Calculated properties

Crystal & Symmetry & Case & Method & Bader charge of the W atom in charge state +2 [e] & Bader charge of the W atom in charge state +1 [e] & Bader charge of the W atom in charge state 0 [e] & Bader charge of the W atom in charge state -1 [e] & Bader charge of the W atom in charge state -2 [e] \\
\hline
HfZrO4 & P-1 & W on Hf's site, an ordered alloy & r2SCAN & 3.15 & 2.82 & 2.46 & 2.17 & 1.92 \\